Computed values

LDA run on wurtzite AlSb [#186] finished: computed minimum vertical band gap = 1.054 eV [measured: AlSb (cubic): smallest direct gap = 2.3 eV (4.2 K, at the Γ point)]
SevenNet-l3i5 (machine-learned potential) run on trigonal ordered In0.5Ga0.5N [#156], -1% biaxial strain in the (0001) plane finished: lowest q = 0 optical phonon frequency ν_opt (minus sign if imaginary) = 107.7 cm⁻¹
r²SCAN+D3(BJ) run on Zr3Se2S4 [P-1] finished: V/N = 23.8 Å³ per atom
PBE run on trigonal BaCd2P2 [#164] finished: V/N = 26.2 Å³ per atom